YZnGe (yttrium zinc germanide) (space group P63/mmc, #194) | r²SCAN | Re εr at 633 nm wavelength: 8.0 | imaginary dielectric function ε2(633 nm): 25
SrCa2Cu (space group P4/mmm) | r²SCAN | n(Cu 3d) per atom summed over filled states: 9.9 | copper 3d band centre (filled states only, Fermi level at zero): -2.75 eV
C12H16CoN2O8 (space group Imm2) | r2SCAN+rVV10 | band-gap shift per unit pressure: -81.1 meV/GPa | computed derivative of the band gap with respect to ln V: 2.58 eV | computed logarithmic volume derivative of the minimum direct bandgap: 2.54 eV | slope of ln(magnetic moment) vs. ln(volume): -0.17 | hydrostatic bulk modulus: 31.8 GPa
KNa2BS3 (space group Pmmn, #59) | r2SCAN+rVV10 | n(K 3p) per atom summed over filled states: 6.0 | normalized first moment of the occupied K 3p projected density of states about the VBM: -13.71 eV | n(B 2p) per atom summed over filled states: 2.3 | n(S 3p) per atom summed over filled states: 4.9 | normalized first moment of the occupied S 3p projected density of states about the VBM: -2.11 eV
Cs2RbUBr8 (cesium rubidium uranium bromide) (space group P2/m, #10) | r2SCAN+rVV10 | 300 K effective density of valence-band states NV: 2.7e+20 cm^-3 | separation of the two highest valence bands in the VBM spin channel: 0.33 eV | absolute VBM↑–VBM↓ separation: 0.01 eV
Sc2Rh3Si (scandium rhodium silicide) (space group P63/mmc, #194) | r²SCAN | lightness in the CIE L*a*b* color space: 81 | CIE a*: -1 | b* value: -1 | CIE 1976 a,b chroma: 1
Cs2EuP2O7 (space group C2/c, #15) | r²SCAN | closest P–O contact distance: 1.52 Å | closest Eu–O contact distance: 2.49 Å | closest Cs–O contact distance: 3.04 Å
Y2NiAg intermetallic (space group P4/mmm, #123) | r²SCAN | mean atomic volume: 21.4 A^3/atom
HgCd2Te3 (mercury cadmium telluride) (space group Cmc21, #36) | r2SCAN+rVV10 shifted to the HSE06 gap | computed absorption edge offset above Eg: 0.05 eV | E_onset (direct absorption, α = 10/μm): 2.49 eV | α_dir(589 nm): 7.0 per μm | ideal solar cell efficiency for a 0.5 μm thick absorber with direct absorption only: 30.1 %
BaLaZn4 intermetallic (space group P6/mmm, #191) | r²SCAN | ε″ (interband, 0.5 eV): 63 | ε″ (interband, 0.75 eV): 39 | ε″ (interband, 1 eV): 28 | ε″ (interband, 1.25 eV): 21 | ε″ (interband, 1.5 eV): 22 | ε″ (interband, 2 eV): 16
uvarovite (Ca3Cr2Si3O12) | r2SCAN+U | magnetic moment: 0.00 μ_B/atom
LaCoH6 (lanthanum cobalt hydride) (space group R-3m, #166) | r²SCAN | me* (DOS): 2.5 m_e | NC (300 K): 9.8e+19 cm^-3 | energy separation between the two lowest conduction bands: 1.64 eV | hole mass: 9.6 m_e | hole density-of-states effective mass: 35 m_e | 300 K effective density of valence-band states NV: 5.1e+21 cm^-3